Computed values

1. CaSnI4 in C2/m: r2SCAN+rVV10 shifted to the HSE06 gap refractive index at 589 nm (at 14° from a) 2.40, refractive index at 589 nm (at 15° from c) 2.49, refractive index at 589 nm (along b) 2.49
2. VMnPd4 in Pmmm: r²SCAN volume 15 Å³ per atom
3. ScIn$_{2}$ intermetallic in Cmmm: r²SCAN bulk modulus 68 GPa
4. Sc$_{12}$Ni$_{5}$Al intermetallic in Immm: r²SCAN unscreened plasma energy of free electrons 1.82 eV, least unscreened plasma energy over polarisations 1.47 eV, lowest plasmon 13.27 eV, plasmonic quality −ε1/ε2 at 633 nm 0.19, sunlight absorbed by an opaque piece 42 %, daylight through a 10 nm film 28 %
5. palladium tin antimonide (Pd$_{4}$SnSb) in C2/m, tin-119 Mössbauer spectra: r²SCAN isomer shift against CaSnO3 or SnO2 (Sn) 1.86 mm/s, quadrupole splitting (Sn) -1.86 mm/s, field gradient Vzz (Sn) 21.0 ×10²¹ V/m², field gradient's asymmetry (Sn) 0.64
6. RbPbAsCl$_{6}$ in P312: r2SCAN+rVV10 mean electron mass 0.98 electron masses
7. europium platinum copper silicide (Eu$_{2}$Pt$_{3}$CuSi$_{4}$) in P-4m2: r²SCAN plasma frequency 3.06 eV, rms Fermi velocity 3.31 ×10⁵ m/s, resistivity times mean free path 18.8 ×10⁻¹⁶ Ω m², lowest plasma frequency 2.14 eV, highest plasma frequency 3.43 eV, resistivity times mean free path along best axis 15.7 ×10⁻¹⁶ Ω m²
8. vanadium rhenium oxide (VRe$_{2}$O$_{9}$) in Cmc2$_{1}$: r2SCAN+U+rVV10 shifted to the HSE06 gap refractive index at 589 nm (along a) 2.13, refractive index at 589 nm (along b) 2.10, refractive index at 589 nm (along c) 2.12
9. potassium magnesium hydride (K$_{3}$MgH$_{5}$) in I4/mcm: r²SCAN mean Bader basin volume (K) 22.6 Å³, mean Bader basin volume (Mg) 7.1 Å³, mean Bader basin volume (H) 18.4 Å³
10. hafnium titanium arsenide (HfTiAs) in P4/nmm: r²SCAN mean interband ε2 from 800 to 2500 nm 29
11. lutetium palladium silicide (LuPd$_{2}$Si) in Pnma: r²SCAN volume 17 Å³ per atom
12. Sc$_{6}$PdIn$_{5}$ intermetallic in Cmmm: r²SCAN electrons per atom (filled shells, In 5p) 2.5, band centre from the Fermi level (filled shells, In 5p) -2.44 eV
13. Cs$_{3}$TaTe$_{2}$S$_{2}$ in Fmm2: r2SCAN+rVV10 theoretical band gap 2.3 eV
14. V$_{2}$Pd$_{8}$Zn intermetallic in C2/m: r²SCAN mean Bader charge (V) 1.22 e, mean Bader charge (Pd) -0.37 e, mean Bader charge (Zn) 0.53 e
15. KMo2SbO8 in P-1: r2SCAN shifted to the HSE06 gap refractive index at long wavelengths 2.10, electronic permittivity 4.40, refractive index at 589 nm 2.18, birefringence at long wavelengths 0.198, birefringence at 589 nm 0.247, Abbe number 17
16. Tl$_{2}$Ag$_{2}$Se$_{3}$S in C2: r2SCAN+rVV10 states at the Fermi level 0.006 per eV per atom
17. Au3In2Ge in Cmc21: r²SCAN electrons per atom (filled shells, Au 5d) 9.6, band centre from the Fermi level (filled shells, Au 5d) -4.90 eV, electrons per atom (filled shells, In 5s) 1.4, band centre from the Fermi level (filled shells, In 5s) -5.12 eV, electrons per atom (filled shells, In 5p) 1.9, band centre from the Fermi level (filled shells, In 5p) -3.99 eV
18. La$_{3}$YMg$_{4}$ intermetallic in P4/mmm: r²SCAN shear modulus 22.0 GPa, Young's modulus 55.0 GPa, Poisson ratio 0.25, density 4.10 g/cm³, hydrostatic bulk modulus 36.2 GPa, universal anisotropy index 2.8
19. Ba$_{3}$Pt$_{4}$In$_{2}$Ga$_{2}$ intermetallic in P-3m1: r²SCAN nearest neighbours (Pt–Ga) 2.58 Å, nearest neighbours (Pt–In) 2.67 Å, nearest neighbours (Ba–Pt) 3.31 Å
20. Ta$_{6}$Nb$_{5}$ intermetallic in C2/m: r²SCAN permittivity at 633 nm (ε1) -3.0, permittivity at 633 nm (ε2) 10
21. LaZrGa intermetallic in P4/nmm: r²SCAN quadrupole coupling size (Zr) 3.25 MHz, highest NQR line (Zr) 0.974 MHz, field gradient Vzz (Ga) 1.66 ×10²¹ V/m², field gradient's asymmetry (Ga) 0.00, quadrupole coupling size (Ga) 6.87 MHz, highest NQR line (Ga) 3.43 MHz
22. PdPt$_{4}$Ag$_{4}$ intermetallic in I4/mmm: r²SCAN plasma frequency 5.66 eV, rms Fermi velocity 5.96 ×10⁵ m/s, resistivity times mean free path 9.83 ×10⁻¹⁶ Ω m², lowest plasma frequency 5.46 eV, highest plasma frequency 6.02 eV, resistivity times mean free path along best axis 8.20 ×10⁻¹⁶ Ω m²
23. Ca$_{5}$CdPb$_{3}$ intermetallic in P6$_{3}$/mcm: r²SCAN energy of formation -0.6 eV per atom
24. Sc5Pt2Au in Pbam: r²SCAN electrons per atom (filled shells, Sc 3d) 1.8, band centre from the Fermi level (filled shells, Sc 3d) -2.07 eV, electrons per atom (filled shells, Pt 5d) 9.0, band centre from the Fermi level (filled shells, Pt 5d) -3.65 eV, electrons per atom (filled shells, Au 5d) 9.5, band centre from the Fermi level (filled shells, Au 5d) -5.81 eV